First-principles data

crystal; case; method; remark; E(0/-1) − EV, with EV of Si0.75Ge0.25 [eV]
N at an O vacancy near the interface of SiO2 with Si-strained Si0.75Ge0.25(001); z = 0.3 Å into Si0.75Ge0.25, with z = 0 at interface 1; HSE06; "one site in one model; a metastable level; this method missed its lab check"; 0.06